First-principles data

N-doped ZnSe (F-43m, 6.9×10²⁰ cm⁻³, 3.12% of Se sites substituted) (neutral dopants in a periodic supercell, undoped r2SCAN lattice parameters) was studied in r2SCAN meta-GGA (remark: the same calculation in HSE06 missed its lab check), where its relative SOC shift of the hole optical mass in the pristine crystal under equivalent rigid-band hole doping equals 22 %.
the polar Pca2₁ phase of HfO$_2$ with 3.12 cat.% Ca and 3.12 cat.% W (stress-free, single Hf$_{30}$CaWO$_{64}$ special quasirandom structure, collective polarization reversal through the Pbcm intermediate with oxygen crossing the cation planes) was studied in HSE06 on r2SCAN+rVV10 geometries (remark: not checked against measurements), where its ΔE$_{sw}$ (switching barrier) equals 191.7 meV per formula unit.
the gas-phase dissociative ionization e⁻ + Ti(OtBu)4 → Ti(OtBu)3⁺ + OtBu + 2 e⁻ was studied in B2GP-PLYP-D3(BJ)//ωB97X-D3(BJ) (remark: not checked against measurements), where its thermochemical threshold at 0 K equals 10.42 eV.
Within r2SCAN+rVV10, ZrCp(NMe2)3 adsorbed on W(110), with half a layer of O in threefold hollows (2×1) (molecular adsorption, coverage 0.88 nm⁻²) (remark: at best metastable, as a reacted form is lower in r2SCAN+rVV10) is found to have a sum of the net atomic Bader charges over the adsorbate of 0.23 e and a change in work function on adsorption (ΔΦ) of -1.59 eV.
Within r2SCAN ΔSCF on r2SCAN+rVV10 geometries, a surface O atom (bonded to Zn, and to Si of the adsorbate; accepting an H bond from O; 0.6 Å above the adsorbate-free surface's top heavy atom) beside reacted SiH2Cl2 (split into ClH2Si (on O) and Cl (on Zn)) on ZnO(0001) (wurtzite, hydroxylated, 5.6 bridging OH/nm²) (at a coverage of 0.92/nm²) (remark: its lab check passed, but had no case like this; the slab has an unscreened polarization field; other products may be lower) is found to have an O 1s final-state shift vs. the substrate line of 0.96 eV.
An O atom (bonded to 3 In and 1 Zn at 2.01 to 2.26 Å) in amorphous 2:1:3 indium-gallium-zinc oxide (defect-free quenched configuration #3) was studied in r2SCAN meta-GGA (remark: such values missed their lab check; a learned potential made the glass), where its ¹⁷O quadrupole coupling constant (C_Q) equals 2.18 MHz and its electric field gradient asymmetry parameter equals 0.30.
Within PBEsol on HSE06 geometries, a complex of a substitutional carbon impurity at the oxygen site and a substitutional hafnium impurity at the zirconium site in monoclinic ZrO$_2$ (charge +1, spin 1/2, on the O site with 3 Zr at a mean 2.09 Å, about C1 symmetry, nucleus: O with 2 Zr at 2.06 to 2.11 Å and 1 Hf at 2.08 Å, 2.77 Å from the atom with the most spin) is found to have a Fermi contact hyperfine coupling a$_{iso}$ of ¹⁷O of -9.34 MHz, an electron–nuclear dipolar coupling constant T for ¹⁷O (A∥ = A$_{iso}$ + 2T) of -4.24 MHz, an eQV_zz/h at the ¹⁷O nucleus of -0.70 MHz and a net unpaired spin inside the atomic Voronoi polyhedron of 0.029 electrons.
A complex of a substitutional hafnium impurity at the aluminum site and a substitutional yttrium impurity at the aluminum site in α-Al$_2$O$_3$ (charge 0, spin 1/2, about C3 symmetry, nucleus: Al with 6 O at 1.82 to 1.99 Å, 2.9 Å from the atom with the most spin, mean of 3 alike) was studied in r2SCAN on HSE06 geometries, where its ²⁷Al quadrupolar coupling constant equals 3.64 MHz and its net unpaired spin inside the atomic Voronoi polyhedron equals 0.002 electrons.
Within r2SCAN+rVV10, a shorted capacitor of polar (Pca21) Hf0.5Zr0.5O2 (001) between N-ended TiN(111) electrodes (8 cation planes thick, ordered alloy, rock-salt TiN strained to fit the film, abrupt single-domain model, polarization counted from cubic fluorite, with 1 O removed for each outermost cation at its top interface, polarized toward the top interface) (remark: not checked against measurements; an electrode reconstructed) is found to have a through-thickness electric field in the film (positive along P, negative against it) of -5.0 MV/cm.
The etch step *OH + *OH → *O + H2O(g) (H2O forming from OH and a neighbouring OH; once the site has reacted with 2 HF) on bare bixbyite In$_2$O$_3$(111) slab (computational cell spanning 1.78 nm² in the surface plane) was studied in RPBE//r2SCAN+rVV10 (remark: not checked against measurements; the initial surface may have a lower form), where its energy change on reaction to the separated products equals 1.99 eV.
Within ωB97X-D3(BJ), the reactant complex of the gas-phase oxidative addition Ir(C2H4)(acac) + CH3CH2I → Ir(C2H4)(C2H5)(acac)I (singlet; acac: acetylacetonate) is found to have an interatomic distance R(C-I) for the bond cleaved during the reaction of 2.13 Å, a C–I Mayer BO (bond cleaved in the reaction) of 1.00, a distance between the Ir and C atoms that become bonded in the reaction of 3.58 Å, a bond order (Mayer) of the Ir–C bond formed on going from reactants to products of 0.00, a distance between the Ir and I atoms that become bonded in the reaction of 2.54 Å and a bond order (Mayer) of the Ir–I bond formed on going from reactants to products of 0.69.
Within RPBE//rev-vdW-DF2, the reaction H2* + Cl* → HCl* + H* on Al-terminated Al3Ti(110) precovered with 11.4 Cl per nm² (1.4 nm² cell) (remark: the surface itself rearranges; an adsorbed state may be short-lived; the layer rearranges into a lower form than its reference; the layer has a lower arrangement that the search missed; the barrier may be far too high, as the path may not begin at the reactant's lowest pose; the layer rearranges into a higher form than its reference, and a lower one may exist; may include a further rebuilding of the surface; a lower path, on which other bonds change too, may exist; a lower path may have been missed) is found to have a reaction barrier referenced to the separately adsorbed reactants of 2.82 eV.
an O₂Si-back-bonded Si dangling bond near the SiO$_2$/Si(110) interface (1.4 Å into the amorphous SiO2 from interface 1, total charge -1, reaction: Si-H → bare Si + H in a nearby bond) was studied in r2SCAN meta-GGA (remark: one path at one site in one model; the bonds that change differ from those named; more than one step, with one saddle converged; a carrier stays in the bands, so the reacting atoms have another charge; the same calculation in HSE06 missed its lab check), where its barrier for the forward reaction equals 2.92 eV and its activation energy of the reverse reaction equals 0.34 eV.
Within PBEsol ΔSCF on r2SCAN+rVV10 geometries, a C atom (in C6H20GeHfN3O3; bonded to 3 H and N; one of 6 alike) of the adsorbed product of the step Ge-O-H* + Hf(NMe2)4 → Ge-O-Hf(NMe2)3* + HNMe2 (earlier: GeCl4 binds at O-H and loses Cl as HCl, then H2O replaces the grafted group's Cl with OH, releasing HCl (three times)) on α-cristobalite SiO$_2$(101) with 4.9 Q³ silanols/nm² (at a coverage of 0.61/nm²) (remark: not checked against measurements; the product may have lower forms) is found to have a C 1s core-level shift (CLS) vs. C bonded to 3 H and N in gas-phase TDMAH, averaged over 8 such atoms of -0.33 eV.
An O atom (bonded to 3 Ga; 2.54 Å from the defect) at an O vacancy holding one H (charge +1; as H on metal; the missing O was bonded to 2 Ga and 1 Zn; nearest metals Ga at 1.9 Å, Zn at 2.0 Å, Ga at 2.5 Å, Ga at 2.5 Å and Zn at 3.5 Å) in a-Ga-Zn-O (cation ratio Ga:Zn = 2:1) was studied in LAK on r2SCAN geometries (remark: such values missed their lab check; a learned potential made the glass; includes a lasting rearrangement of the glass), where its ¹⁷O quadrupole coupling constant (C_Q) equals 5.27 MHz.
An O atom (bonded to 3 In; 2.98 Å from the defect) at interstitial H (charge -1; as H on metal; nearest metals In at 1.9 Å, In at 2.0 Å, In at 2.9 Å, Zn at 3.1 Å and Zn at 3.4 Å) in a-In-Zn-O (cation ratio In:Zn = 5:1) was studied in r2SCAN meta-GGA (remark: such values missed their lab check; a learned potential made the glass; usually not the lowest form at this charge), where its ¹⁷O quadrupole coupling constant (C_Q) equals 5.33 MHz and its electric field gradient asymmetry parameter equals 0.27.
Within HSE06 hybrid DFT, a complex of a substitutional iron impurity at the gallium site and a native nitrogen interstitial in hexagonal GaN (charge 0, spin 2, about Cs symmetry, nucleus: Ga with 4 N at 1.93 to 1.96 Å, 3.18 Å from the atom with the most spin, mean of 2 alike) is found to have a nuclear quadrupole coupling constant (NQCC) of gallium-69 of -4.55 MHz, an asymmetry parameter η of 0.70, a net unpaired spin inside the atomic Voronoi polyhedron of 0.006 electrons, a N$_s$↑ − N$_s$↓ in the atom's PAW sphere of 0.001 electrons, a N$_p$↑ − N$_p$↓ in the atom's PAW sphere of 0.004 electrons and a N$_d$↑ − N$_d$↓ in the atom's PAW sphere of 0.002 electrons.
the reaction SiCl3* → SiCl2* + Cl* on Ni-terminated δ-Ni2Si(100) (axes b < a < c) precovered with 13.4 Si per nm² (1.05 nm² cell) was studied in r2SCAN+rVV10//rev-vdW-DF2 (remark: the same calculation in rev-vdW-DF2 missed its lab check on clean surfaces' barriers; the surface itself rearranges; the layer rearranges into a higher form than its reference, and a lower one may exist; the barrier may be too high, as the path starts above the reactants' lowest state; the saddle has no imaginary mode on a rigid slab), where its activation barrier for the back reaction starting from separately adsorbed products equals 1.76 eV.
Within rev-vdW-DF2//r2SCAN+rVV10, the reaction Ga(C2H5)2* → GaC2H5* + H* + C2H4(g) (β-hydride elimination; the group's β H atom goes to a surface Ga atom that is three or more bonds from its site) at two bonded surface atoms (Ga-H and P-Ga(C2H5)2) on otherwise bare GaP(110) surface (calculated in a cell of 1.25 square nanometers) (remark: not checked against measurements) is found to have an E$_a$ of 1.18 eV, an activation barrier for the reverse reaction, starting from the adsorbed products of 0.48 eV and an effective barrier with desorption included (largest climb from any state to a later one along the reaction path) of 1.27 eV.
Within r2SCAN ΔSCF on r2SCAN+rVV10 geometries, a C atom (in C4H12NSi; bonded to 3 H and Si) of reacted SiMe2(NMe2)2 (split into C4H12NSi (on Ta) and C2H6N (on Ta)) on bare θ-TaN(0001), ending in Ta (at a coverage of 1.12/nm²) (remark: not checked against measurements; the surface is metastable, as it has a lower form; other products may be lower) is found to have an initial-state part of the C 1s shift (relative to C bonded to 3 H and Si in gaseous SiMe2(NMe2)2, after adding the adsorbate-free surface's work function) of 2.18 eV.
Within harmonic transition-state theory on RPBE//rev-vdW-DF2, the reaction Ir(C2H4)2(acac)* + O* → Ir(C2H4)2* + CH3C(O)2CHC(CH3)O* on Ir(211) precovered with 7.7 O per nm² (1.82 nm² cell, acac: acetylacetonate) (remark: the barrier may be too high, as the path starts above the reactants' lowest state; the path may rise further; only an estimate, as no saddle converged; may be too fast, as any rise to the separated fragments isn't counted) is found to have a 200 °C forward rate constant per site at unit coverages, log10(k/s⁻¹) of -29.4, a 300 °C forward rate constant per site at unit coverages, log10(k/s⁻¹) of -22.3 and a 400 °C forward rate constant per site at unit coverages, log10(k/s⁻¹) of -17.3.
Within DFT (PBEsol), Ce-doped monoclinic ZrO$_2$ (P21/c) with 6.25% of cation sites substituted (lattice-matched to the polar phase's (001) plane under +3% biaxial strain, own minimum-energy orientation, cation disorder from a single Zr$_{30}$Ce$_2$O$_{64}$ SQS) (remark: not checked against measurements) is found to have an energy difference from the polar Pca2_1 film, E − E$_{film}$(Pca2_1) of -101.4 meV per formula unit.
the reaction Ni(CH2CHCH2)Cp(g) + 3/2 Si2H6(g) → NiSi2(s) + CpH(g) + SiH3CH2CHCH2(g) + 5/2 H2(g) was studied in optB88-vdW//rev-vdW-DF2 (remark: this method missed its lab check, putting depositions too far uphill), where its electronic contribution to the reaction energy equals -2.13 eV, its reaction free energy at 200 °C with each gas at 1 bar equals -3.18 eV, its reaction free energy at 300 °C with each gas at 1 bar equals -3.39 eV and its reaction free energy at 400 °C with each gas at 1 bar equals -3.60 eV.
The substitutional-interstitial W-C pair (W on the Ru site) in Ru (space group P6$_3$/mmc) (supercell size: 96 sites) was studied in r2SCAN meta-GGA, where its d(W–C) in the lowest-energy structure found equals 2.07 Å.
Within r2SCAN+rVV10, the reaction H2 → H* + H* (dissociative adsorption) on pristine Ni(111) surface (cell cross-section 0.83 nm² parallel to the surface) is found to have a zero-point correction to E$_a$ from the adsorbed state of -0.09 eV, a ΔE$_{ZPE}$ of the TS with respect to the separated reactants of 0.01 eV, a zero-point vibrational energy (ZPVE) correction to the adsorption energy of the reactant before it reacts of 0.10 eV and a ZPE contribution to the overall reaction energy, from the separated reactants to the product of 0.09 eV.
An O atom (bonded to 2 In and 2 Ga; 2.54 Å from the defect) at an O vacancy with one H 4.3 Å away (charge -1; as H on metal; the missing O was bonded to 1 In and 2 Ga; the metals nearest to the vacant site are Ga at 1.6 Å, Ga at 1.7 Å, In at 1.8 Å, Ga at 2.7 Å and Ga at 4.2 Å) in a-In-Ga-O (cation ratio In:Ga = 1:1) was studied in HSE06 on r2SCAN geometries (remark: such values missed their lab check; a learned potential made the glass; metals trap two of the electrons, and in HSE06 such forms are almost never as stable as charge +1; the sign means little, as η is near 1), where its ¹⁷O quadrupole coupling constant (C_Q) equals -2.68 MHz.
Within HSE06 hybrid DFT, N on O's site near the interface of amorphous Al2O3 on amorphous InGaZn4O7 (0.3 Å into the amorphous Al2O3 from interface 1, at a site bonded to 1 Al + 1 Ga + 2 Zn) (remark: one site in one model; this method missed its lab check) is found to have an a$_{iso}$ (14N, atom with the most spin, q = +3) of 19.4 MHz.
Within HSE06 on r2SCAN geometries, a Ga atom (bonded to 4 O; 3.22 Å from the defect) at interstitial H (charge -1; as a hydroxyl; nearest metals Zn at 2.3 Å, Ga at 2.5 Å, In at 2.7 Å, In at 3.0 Å and Ga at 3.1 Å) in amorphous 2:3:1 indium-gallium-zinc oxide (remark: such values missed their lab check; a learned potential made the glass; it may ionize in a larger cell; metals trap two of the electrons, and in HSE06 such forms are almost never as stable as charge +1; includes a lasting rearrangement of the glass) is found to have a C_Q (e²qQ/h) of ⁷¹Ga of 18.9 MHz.
Within RPBE on r2SCAN+rVV10 geometries, one Y atom on free-standing pristine monolayer 1T-PtS2 (remark: the same calculation in r2SCAN+rVV10 missed its lab check; at its deepest site the atom has taken the place of one Pt, which it pushed off) is found to have a binding energy at the most stable site, relative to the free atom (positive = bound) of 5.38 eV.
An O atom (bonded to 1 Ga and 3 Zn; 3.87 Å from the defect) at an O vacancy (charge 0; the missing O was bonded to 1 Ga and 3 Zn; nearest metals Ga at 1.4 Å, Zn at 1.6 Å, Zn at 2.2 Å, Zn at 2.3 Å and Zn at 3.2 Å) in amorphous Ga-Zn oxide (Ga:Zn = 1:2) was studied in HSE06 on r2SCAN geometries (remark: such values missed their lab check; a learned potential made the glass), where its ¹⁷O quadrupole coupling constant (C_Q) equals 3.14 MHz.
Within rev-vdW-DF2, solid Fe(C16H21N) (C16H21N has SMILES CCCCN(Cc1ccc[cH-]1)C[c-]1cccc1) (molecular crystal, space group P21/c, Z = 4 in the primitive cell) is found to have a mean Fe–C bond distance of 2.028 Å, a shortest intermolecular N···H distance of 2.44 Å, a shortest intermolecular C···H distance of 2.67 Å, a shortest intermolecular H···H distance of 2.24 Å and a shortest intermolecular Fe···C distance of 4.16 Å.
Within ωB97M-V/SMD//B3LYP-D4, TS3 of HF$_2$⁻ attack on the Si-Si bond of the silicon cluster model Si(SiH$_3$)F$_2$-SiH$_3$ in aqueous solution (2 further explicit waters, etchant at 1 mol/L, associative path; at this point: Si-O forms and 3 H transfers) is found to have an intrinsic atomic orbital partial charge on the central silicon atom of 1.65 e, a leaving Si atom charge (IAO) of -0.14 e and a forming-bond Si–O Wiberg index of 0.12.